Computed values

amorphous SiO<sub>2</sub> capped with amorphous HfO<sub>2</sub>, O atom (bonded to 3 Hf at 2.05 to 2.29 Å; 2.8 Å from the defect's centre; 1.7 Å into the amorphous HfO2 from the interface) at Ti on Hf's site (charge -3; spin moment 1 μB; at the interface) in a stack by PBEsol ΔSCF on HSE06 geometries (remark: atoms' shifts narrowly missed their lab check; one small model of the interface; includes a wider rearrangement of the stack; atoms move off their sites) -> initial-state part of the O 1s shift (relative to the same atom without the defect) -1.10 eV, final-state (screening) part of the O 1s shift (relative to the same atom without the defect) -0.77 eV
hydroxylated α-Al2O3(0001), with 15.3 bridging OH per nm², O atom (in C2F3O2; bonded to C; accepting an H bond from O) of the adsorbed product of the step OH* + CF3COOH → O2CCF3* + H2O, coverage 0.73 per nm² by r²SCAN ΔSCF on r²SCAN+rVV10 geometries (remark: its lab check passed, but had no case like this; the product may have lower forms) -> initial-state part of the O 1s shift (relative to the substrate's own line) 1.58 eV